| Compound | Space group | System | Method | Result |
|---|---|---|---|---|
| cristobalite-type PNO | I212121, orthorhombic | under uniaxial strain of -1.6% in the [100] direction | r²SCAN | V/N 12.2 Å^3/atom |
| BaB2PbO6 | R-3, rhombohedral | - | WC | electron effective mass m* 0.82 m_e |